Simulation summary

Compound, System, Theory, Remark, Result
gas-phase reaction Ta(OMe)5 → Ta(OMe)4 + OMe, -, r2SCAN-D4//PBE0-D3(BJ), not checked against measurements, enthalpy of bond dissociation at 298 K 409.7 kJ/mol
gas-phase reaction Ta(OH)2 → Ta(OH) + OH, -, r2SCAN-D4//PBE0-D3(BJ), not checked against measurements; a ground state's spin is unsure; spin-orbit coupling is treated only roughly, enthalpy of bond dissociation at 298 K 579.5 kJ/mol
gas-phase reaction Fe(chd)(CO)3 → Fe(CO)3 + chd, "chd: 1,3-cyclohexadiene", r2SCAN-D4//PBE0-D3(BJ), not checked against measurements, enthalpy of bond dissociation at 298 K 265.9 kJ/mol
gas-phase reaction SiH3(OMe) → SiH2(OMe) + H, -, ωB97M(2)//PBE0-D3(BJ), -, enthalpy of bond dissociation at 298 K 388.5 kJ/mol
gas-phase reaction SiCp(NMe2)3 → SiCp(NMe2)2 + NMe2, -, ωB97M(2)//PBE0-D3(BJ), not checked against measurements, enthalpy of bond dissociation at 298 K 410.0 kJ/mol
gas-phase reaction SiBr(OMe)3 → SiBr(OMe)2 + OMe, -, ωB97M-V//PBE0-D3(BJ), not checked against measurements, enthalpy of bond dissociation at 298 K 505.1 kJ/mol; Gibbs free energy change of the reaction at 298 K and 1 bar 449 kJ/mol; Gibbs free energy change of the reaction at 500 K and 1 bar 410 kJ/mol; Gibbs free energy change of the reaction at 700 K and 1 bar 372 kJ/mol
the gas-phase reaction GeF4(NMe3) → GeF4 + NMe3, -, r2SCAN-D4//PBE0-D3(BJ), not checked against measurements, enthalpy of bond dissociation at 298 K 96.6 kJ/mol
the gas-phase reaction GaF3(SMe2) → GaF3 + Me2S, -, CCSD(T)//PBE0-D3(BJ), -, enthalpy of bond dissociation at 298 K 127.4 kJ/mol